Simulation summary

r2SCAN predicts that ZnNa4P2 [R-3m] has a cell volume per atom of 24.6 Å³ per atom.

HLE16 gives C20H18 [C2] (+1.2% biaxial strain in the (001) plane) a hole effective mass mh* harmonically averaged over directions of 5.031 m₀.

PBEsol predicts that Al2InSb3 [Imm2] (+0.75% shear strain between [010] and [100]) has a hole effective mass mh* harmonically averaged over directions of 0.127 m₀, a total energy per atom referenced to zero strain of 0.096 meV atom⁻¹ and a shear stress of 0.133 GPa.

PBEsol gives PtCs2Sb2 [Cmcm] a bulk modulus K of 16 GPa.

HISS gives PtPdSi2 [Pmc2_1] a bulk modulus K of 189 GPa.

SCAN predicts that SnAg2CaSe4 [I-42m] (remark: doubtful: it includes the strain energy of another functional's geometry) has a ΔHf of -0.68 eV per atom.

MACE-MPA-0 (machine-learned potential) predicts that BiAu2Ba4P [Pmmm] has a cell volume per atom of 34.4 Å³ per atom.

PET-OMAD-S (machine-learned potential) gives SnPb4STe4 [I4/mmm] (-0.8% uniaxial strain along [001]) a cell volume per atom of 31.4 Å³ per atom.

PBEsol predicts that NiSr2O4 [Fd-3m] has a maximum atom-resolved spin moment of 1.986 Bohr magnetons.

SevenNet-l3i5 (machine-learned potential) predicts that AlSc3Mg2O8 [R-3m] has a Hill shear modulus of 72.10 GPa, a Young's modulus E in the Hill approximation of 185.4 GPa, a C11 of 251.9 GPa, a C12 of 99.17 GPa, a C13 of 83.34 GPa and a C33 of 264.1 GPa.

MS-B86bl gives RbRuF6 (rubidium hexafluororuthenate(V)) [R-3m] a total magnetic moment per atom of 0.38 μB per atom.

PBEsol gives ZnSnO3 [R32] a ΔHf of -1.61 eV per atom.